First-principles data

* surface reaction SiI3CH3(ad) → CH3(ad) + SiI3(ad) on Si-terminated TiSi2(021) (C49 phase, axis order a < c < b): harmonic transition-state theory on RPBE//rev-vdW-DF2 (remark: a lower path, on which other bonds change too, may exist; only an estimate, as no saddle converged) log10 of the reaction probability per incident gas molecule at 300 °C -16.7
* the reaction HCOOH* → COOH* + H* on Mo(110) precovered with 6.2 O per nm², 1.12 nm² cell: harmonic transition-state theory on optB88-vdW//rev-vdW-DF2 (remark: the same calculation in rev-vdW-DF2 missed its lab check on clean surfaces' barriers; the barrier may be too high, as the path starts above the reactants' lowest state; the layer rearranges into a higher form than its reference, and a lower one may exist; any barrier to entering the layer is left out) log10(reaction probability per collision from the gas) at 300 °C, site blocking by the layer ignored 0.0
* the reaction O2* → 2 O* on Ir(111) precovered with 5.8 O per nm², 1.03 nm² cell: harmonic transition-state theory on optB88-vdW//rev-vdW-DF2 (remark: the same calculation in rev-vdW-DF2 missed its lab check on clean surfaces' barriers; any barrier to entering the layer is left out) log10(reaction probability per collision from the gas) at 300 °C, site blocking by the layer ignored 0.0
* the reaction N2H4* → 2 NH2* on Rh(111) precovered with 2.0 CH2CHCH2 per nm², 1.01 nm² cell: harmonic transition-state theory on optB88-vdW//rev-vdW-DF2 (remark: the same calculation in rev-vdW-DF2 missed its lab check on clean surfaces' barriers; any barrier to entering the layer is left out) log10(reaction probability per collision from the gas) at 300 °C, site blocking by the layer ignored 0.0
* reaction Ru(EtCp)(dmpd)* → Ru(CH3C(CH)CHC(CH2)CH3)(EtCp)* + H* on Ru(0001) precovered with 7.5 NH per nm², 1.59 nm² cell, dmpd: 2,4-dimethylpentadienyl: harmonic transition-state theory on rev-vdW-DF2 (remark: this method missed its lab check on clean surfaces' barriers; any barrier to entering the layer is left out; may be too fast, as any rise to the separated fragments isn't counted) log10(reaction probability per collision from the gas) at 300 °C, site blocking by the layer ignored -2.1
* reaction Ni(CO)4* → Ni(CO)3* + CO* on Al/Ni-terminated NiAl(110) precovered with 6.4 CO per nm², cell cross-section 0.94 nm^2: harmonic transition-state theory on r2SCAN+rVV10//rev-vdW-DF2 (remark: the same calculation in rev-vdW-DF2 missed its lab check on clean surfaces' barriers; any barrier to entering the layer is left out; may be too fast, as any rise to the separated fragments isn't counted) log10(reaction probability per collision from the gas) at 300 °C, site blocking by the layer ignored -3.6
* Al(C2H5)2I(ads) → Al(C2H5)2(ads) + I(ads) on Al-terminated γ-TiAl(110): harmonic transition-state theory on r2SCAN+rVV10//rev-vdW-DF2 (remark: the same calculation in rev-vdW-DF2 missed its lab check on barriers; no saddle was found on the path; the slab's lower magnetic state isn't used; a reactant or product has no intact minimum; further bonds break past the saddle) log10 of the reaction probability per incident gas molecule at 300 °C 0.0
* loss of one H atom from adsorbed AlH2Cl to the Al/Ir-terminated IrAl(110) surface, leaving AlHCl* and H*: harmonic transition-state theory on r2SCAN+rVV10//rev-vdW-DF2 (remark: the same calculation in rev-vdW-DF2 missed its lab check on barriers) log10 of the reaction probability per incident gas molecule at 300 °C 0.0